We ran DFT-PBE on the (110) cubic AgMgTiTl surface (space group F4̄3m) (4.8 Å film) and found that its average nearest-neighbor distance is 2.802 angstrom, its z_max − z_min of the slab's atomic positions is 3.198 angstrom and its closest atom–atom distance is 2.664 angstrom.
When the (001) surface of wolframite-type ScTaO4 (space group P2/c) (7.6 Å film) is calculated with DFT-PBEsol, the theoretical lowest direct bandgap is 2.971 eV.
We ran SevenNet-0+D3(BJ) (machine-learned potential) on a V_As× center in tetragonal As₂In₃P (space group I4̄m2) (under -1.5% of biaxial strain in the (001) plane, 30-atom cell, from the pure elements) and found that its ΔEf is 1.27 eV.
When a freestanding sheet of trigonal PtS₂ (space group P3̄m1) (2 layers) is calculated with DFT (LDA), the electron affinity χ is 5.00 eV.